Simulation summary

| Formula | Space group | Case | Functional | Remark | Relaxation volume in charge state 0 [Å³] | Slope of the defect formation energy versus biaxial strain in the (001) plane (tensile positive) for charge state 0 [meV/%] | Strain sensitivity of the defect formation energy under [100] uniaxial tensile stress, signed minimum over orientations (q = 0) [meV/%] | Strain sensitivity of the defect formation energy under [100] uniaxial tensile stress, signed maximum over orientations (q = 0) [meV/%] |
|---|---|---|---|---|---|---|---|---|
| 4H-SiC | P63mc | B on C's site next to Ge on Si's site, in its lowest form at each charge | DD-r2SCAN | not checked against measurements | 7.5 | -157 | -95 | -1 |